DFT results

Sr₄Hf₃O₁₀ [Cmce] by r²SCAN -> electron density of states mass 1.3 m_e, effective density of conduction states at 300 K 3.9e+19 per cm³, distance to the next conduction band 0.00 eV, hole mass 4.4 m_e, hole density of states mass 6.5 m_e, effective density of valence states at 300 K 4.1e+20 per cm³
NaCdCl₃ [R-3] by r2SCAN+rVV10 -> electron density of states mass 0.42 m_e, effective density of conduction states at 300 K 6.9e+18 per cm³, distance to the next conduction band 1.34 eV, hole mass 4.7 m_e, hole density of states mass 14 m_e, effective density of valence states at 300 K 1.3e+21 per cm³
Cs₃Bi₃SnS₈ [R-3m] by r2SCAN+rVV10 -> electron density of states mass 0.52 m_e, effective density of conduction states at 300 K 9.3e+18 per cm³, distance to the next conduction band 0.60 eV, hole mass 1.6 m_e, hole density of states mass 4.1 m_e, effective density of valence states at 300 K 2.1e+20 per cm³
Cs5TcO4F2 [Amm2] by r2SCAN+rVV10 -> electron density of states mass 0.69 m_e, effective density of conduction states at 300 K 1.4e+19 per cm³, distance to the next conduction band of its spin 0.33 eV, hole mass 26 m_e, hole density of states mass 12 m_e, effective density of valence states at 300 K 1e+21 per cm³
MoCl₄ [P-31m] by r2SCAN+U+rVV10 -> electron density of states mass 5.9 m_e, effective density of conduction states at 300 K 3.6e+20 per cm³, distance to the next conduction band of its spin 0.07 eV, hole mass 5.7 m_e, hole density of states mass 3.4 m_e, effective density of valence states at 300 K 1.6e+20 per cm³
Rb₂CeYS₄ [P2/m] by r2SCAN+rVV10 -> electron density of states mass 0.79 m_e, effective density of conduction states at 300 K 1.8e+19 per cm³, distance to the next conduction band of its spin 0.01 eV, distance to the conduction bottom of the other spin 0.07 eV, hole density of states mass 14 m_e, effective density of valence states at 300 K 1.3e+21 per cm³
C₁₄H₁₇ClN₂ [P-1] by r2SCAN+rVV10 -> electron density of states mass 2.7 m_e, effective density of conduction states at 300 K 1.1e+20 per cm³, distance to the next conduction band 0.12 eV, hole mass 9.4 m_e, hole density of states mass 5.9 m_e, effective density of valence states at 300 K 3.6e+20 per cm³
Fr₂TlEuF₆ [Fm-3m] by r²SCAN -> electron density of states mass 11 m_e, effective density of conduction states at 300 K 8.8e+20 per cm³, distance to the next conduction band of its spin 3.73 eV, hole mass 1.6 m_e, hole density of states mass 1.7 m_e, effective density of valence states at 300 K 5.4e+19 per cm³
Zn2V2O7 [P-1] by r²SCAN -> electron density of states mass 9.1 m_e, effective density of conduction states at 300 K 6.9e+20 per cm³, distance to the next conduction band 0.01 eV, hole mass 3.8 m_e, hole density of states mass 5.2 m_e, effective density of valence states at 300 K 3e+20 per cm³
Fr₂HgPo₂ [C2/m] by r2SCAN+rVV10 -> electron density of states mass 0.25 m_e, effective density of conduction states at 300 K 3.2e+18 per cm³, distance to the next conduction band 1.43 eV, hole mass 0.67 m_e, hole density of states mass 0.70 m_e, effective density of valence states at 300 K 1.5e+19 per cm³
RbTl₂VBr₆ [R-3] by r2SCAN+U+rVV10 -> electron density of states mass 3.2 m_e, effective density of conduction states at 300 K 1.5e+20 per cm³, distance to the next conduction band of its spin 1.36 eV, distance to the conduction bottom of the other spin 1.27 eV, hole mass 4.7 m_e, hole density of states mass 5.7 m_e
RbMgScSe₃ [P2₁/m] by r2SCAN+rVV10 -> electron density of states mass 1.6 m_e, effective density of conduction states at 300 K 5.2e+19 per cm³, distance to the next conduction band 0.28 eV, hole mass 1.0 m_e, hole density of states mass 1.1 m_e, effective density of valence states at 300 K 3.1e+19 per cm³
CsTl₂PuI₆ [P1] by r2SCAN+rVV10 -> electron density of states mass 19 m_e, effective density of conduction states at 300 K 2e+21 per cm³, distance to the next conduction band of its spin 0.01 eV, distance to the conduction bottom of the other spin 0.00 eV, hole density of states mass 16 m_e, effective density of valence states at 300 K 1.6e+21 per cm³
Li₂RaGeS₄ [I-42m] by r²SCAN -> electron density of states mass 0.48 m_e, effective density of conduction states at 300 K 8.2e+18 per cm³, distance to the next conduction band 2.04 eV, hole mass 1.3 m_e, hole density of states mass 1.2 m_e, effective density of valence states at 300 K 3.3e+19 per cm³
NaGaTe₂ [I4/mcm] by r2SCAN+rVV10 -> electron density of states mass 0.22 m_e, effective density of conduction states at 300 K 2.7e+18 per cm³, distance to the next conduction band 2.78 eV, hole mass 0.53 m_e, hole density of states mass 1.5 m_e, effective density of valence states at 300 K 4.5e+19 per cm³
Rb₂MgMnCl₆ [R-3m] by r2SCAN+U+rVV10 -> electron density of states mass 8.7 m_e, effective density of conduction states at 300 K 6.5e+20 per cm³, distance to the next conduction band of its spin 0.00 eV, hole mass 3.7 m_e, hole density of states mass 5.3 m_e, effective density of valence states at 300 K 3.1e+20 per cm³
CsNbSBr₄ [C2] by r2SCAN+rVV10 -> electron density of states mass 2.3 m_e, effective density of conduction states at 300 K 8.9e+19 per cm³, distance to the next conduction band 0.70 eV, hole mass 2.7 m_e, hole density of states mass 7.1 m_e, effective density of valence states at 300 K 4.8e+20 per cm³
CsMgP [P4/nmm] by r2SCAN+rVV10 -> electron density of states mass 0.56 m_e, effective density of conduction states at 300 K 1e+19 per cm³, distance to the next conduction band 0.63 eV, hole mass 1.0 m_e, hole density of states mass 3.0 m_e, effective density of valence states at 300 K 1.3e+20 per cm³
Ti₂Sn₃O₁₀ [Cmm2] by r²SCAN -> electron density of states mass 1.7 m_e, effective density of conduction states at 300 K 5.4e+19 per cm³, distance to the next conduction band 0.22 eV, hole mass 2.4 m_e, hole density of states mass 2.0 m_e, effective density of valence states at 300 K 7.3e+19 per cm³
Ba₆Mn₅O₁₆ [Cmce] by r2SCAN+U -> electron density of states mass 16 m_e, effective density of conduction states at 300 K 1.7e+21 per cm³, distance to the next conduction band of its spin 0.00 eV, hole mass 5.7 m_e, hole density of states mass 7.4 m_e, effective density of valence states at 300 K 5.1e+20 per cm³
Sc(SO₄)Cl [P4/nmm] by r²SCAN -> electron density of states mass 4.1 m_e, effective density of conduction states at 300 K 2e+20 per cm³, distance to the next conduction band 0.00 eV, hole mass 6.4 m_e, hole density of states mass 13 m_e, effective density of valence states at 300 K 1.2e+21 per cm³
CsAtCl6 [R-3m] by r2SCAN+rVV10 -> electron density of states mass 4.8 m_e, effective density of conduction states at 300 K 2.6e+20 per cm³, distance to the next conduction band 0.00 eV, hole mass 1.8 m_e, hole density of states mass 2.1 m_e, effective density of valence states at 300 K 7.6e+19 per cm³
Lu₂MoO₆ [I-42m] by r²SCAN -> electron density of states mass 7.7 m_e, effective density of conduction states at 300 K 5.3e+20 per cm³, distance to the next conduction band 0.72 eV, hole mass 2.4 m_e, hole density of states mass 13 m_e, effective density of valence states at 300 K 1.2e+21 per cm³
ErInSnCl₆ [P312] by r2SCAN+rVV10 -> electron density of states mass 2.7 m_e, effective density of conduction states at 300 K 1.1e+20 per cm³, distance to the next conduction band 0.12 eV, hole mass 1.6 m_e, hole density of states mass 1.8 m_e, effective density of valence states at 300 K 6.2e+19 per cm³